Computed values

With DFT (r2SCAN), we obtain for FePtAu (P4mm) a density ρ of 16.40 g/cm³, an energy above the convex hull of competing phases of 30 meV/atom, a cohesive energy Ec of 4.79 eV/atom and a total DOS at the Fermi energy of 0.54 per eV per atom.
With DFT (r2SCAN), we obtain for ThPdAsN (P4/nmm) a density ρ of 9.65 g/cm³, a cohesive energy Ec of 5.74 eV/atom and a total DOS at the Fermi energy of 0.386 per eV per atom.
Calculations on La(CN2)F (P21/m) with DFT (r2SCAN) yield a density ρ of 4.88 g/cm³ and a cohesive energy Ec of 6.29 eV/atom.
With DFT (r2SCAN), we obtain for Li3MnSb2 (P42/nmc) a density ρ of 4.23 g/cm³, an energy above the convex hull of competing phases of 47 meV/atom, a cohesive energy Ec of 2.71 eV/atom and a total DOS at the Fermi energy of 0.17 per eV per atom.
With DFT (r2SCAN), we obtain for Hf2TcRu (Fm-3m) a density ρ of 13.67 g/cm³, an energy above the convex hull of competing phases of -5 meV/atom, a cohesive energy Ec of 7.07 eV/atom and a total DOS at the Fermi energy of 0.52 per eV per atom.
With DFT (r2SCAN), we obtain for Li2NiFeO4 (P2/m) a density ρ of 4.58 g/cm³, a cohesive energy Ec of 4.67 eV/atom and a total DOS at the Fermi energy of 0.31 per eV per atom.
With DFT (r2SCAN), we obtain for KCrTe2 (R-3m) a density ρ of 4.85 g/cm³, an energy above the convex hull of competing phases of -38 meV/atom and a cohesive energy Ec of 3.03 eV/atom.
With r2SCAN+rVV10, we obtain for SrCaCr2O4 (P4/mmm) a density ρ of 4.88 g/cm³ and a cohesive energy Ec of 5.49 eV/atom.